Simulation summary

Formula; System; Method; Remark; Activation barrier from the separately adsorbed reactants [eV]
BF(a) + H(a) → HF(a) + B(a) on W(110); -; r2SCAN+rVV10//rev-vdW-DF2; "the same calculation in rev-vdW-DF2 missed its lab check; only an estimate, as no saddle converged"; 2.66
RhCl(CO)₂* + H* → Rh(CO)₂* + HCl* on RhAl(110) (Al/Rh termination); -; RPBE//rev-vdW-DF2; only an estimate, as no saddle converged; 1.42
reaction of adsorbed Zn(C₂H₅) with adsorbed H to form adsorbed Zn and adsorbed C₂H₆ on Rh(111); -; RPBE//rev-vdW-DF2; a lower path, on which other bonds change too, may exist; 1.38
the reaction cyclo[C(CHCH)CH(O)CHCHCHCH]* + O* → cyclo[C(CHC)CH(O)CHCHCHCH]* + OH* on Ru(10-11); -; RPBE//rev-vdW-DF2; -; 1.26
reaction Mo(C6H6)2* + O* → Mo(cyclo[CCHCHCHCHCH])(C6H6)* + OH* on Mo(110) precovered with 9.1 O per nm²; slab area 1.75 × 10⁻¹⁴ cm² per cell; r2SCAN+rVV10//rev-vdW-DF2; "the same calculation in rev-vdW-DF2 missed its lab check on clean surfaces' barriers; the barrier may be far too high, as the path may not begin at the reactant's lowest pose"; 2.11
Langmuir–Hinshelwood reaction AlCl₃* + Ti(N(CH₃)₂)2Cl₂* → AlCl₄* + Ti(N(CH₃)₂)2Cl* on the Al-terminated (110) facet of γ-phase TiAl; -; optB88-vdW//rev-vdW-DF2; "the same calculation in rev-vdW-DF2 missed its lab check; further bonds break past the saddle"; 0.98
Ir(CH₂CHCH₂)(CO)₃* + O* → Ir(CH₂CHCH)(CO)₃* + OH* on Ir(111); -; RPBE//rev-vdW-DF2; "a bond is so stretched that an adsorbate may be little more than its pieces; a ligand is bound by another atom than usual"; 1.72
CH₃N(CH)CHCN(CH₂)CH₃* + O* → CH₃N(C)CHCN(CH₂)CH₃* + OH* on Co(0001); -; r2SCAN+rVV10//rev-vdW-DF2; "the same calculation in rev-vdW-DF2 missed its lab check; its magnetic state may differ from rev-vdW-DF2's; close to its periodic image, so may depend on the cell's size"; 1.26
the reaction TiF4* + Si* → TiF3* + SiF* on Si-terminated C49-TiSi2(021) (axes a < c < b); -; optB88-vdW//rev-vdW-DF2; "the same calculation in rev-vdW-DF2 missed its lab check; DFT didn't follow the whole path"; 0.27
H₂O(a) + I(a) → HI(a) + OH(a) on tetragonal MoSi₂(112) (Si-terminated); -; rev-vdW-DF2; "this method missed its lab check; the top lies below the separated reactants or products"; 0.35
SiF* + H* → HF* + Si* on the silicon-terminated (10-12) surface of TaSi₂; -; RPBE//rev-vdW-DF2; -; 2.09
the reaction H2O* + Cl* → HCl* + OH* on Ni/Si-terminated NiSi(111); -; r2SCAN+rVV10//rev-vdW-DF2; "the same calculation in rev-vdW-DF2 missed its lab check; the top lies below the separated reactants or products"; 0.59
the reaction Al(N(CH3)2)3* + Ta(CH3)3Cl2* → Al(N(CH3)2)3Cl* + Ta(CH3)3Cl* on Al-terminated Al3Ta(110); -; rev-vdW-DF2; "this method missed its lab check; an adsorbed state has a lower form, perhaps behind a barrier"; 0.41
conversion of HI* + O* to OH* + I* over δ-Ni₂Si(100) with Ni termination (b the shortest axis, c the longest); -; r2SCAN+rVV10//rev-vdW-DF2; the same calculation in rev-vdW-DF2 missed its lab check; 0.05
MoCl₅* + H* → MoCl₄* + HCl* on Si-terminated Mo₅Si₃(110); -; r2SCAN+rVV10//rev-vdW-DF2; "the same calculation in rev-vdW-DF2 missed its lab check; only an estimate, as no saddle converged; further bonds break past the saddle"; 2.43
surface step NH₃* + F* ⟶ NH₂* + HF* on RuSi(110) with the CsCl structure and mixed Ru/Si termination; -; optB88-vdW//rev-vdW-DF2; the same calculation in rev-vdW-DF2 missed its lab check; 1.50